Calculations on a neutral Cu interstitial (Cuᵢ) in orthorhombic Zn₃Cd₄Te₇ (space group Imm2, no. 44) (supercell of 28 atoms) with r2SCAN+D4 (remark: doubtful: the moment doesn't fit the electron count, so bands are partly filled on this k-mesh) yield a net spin magnetic moment per cell of 0.778 μB and a highest spin moment of any atom of 0.146 μB.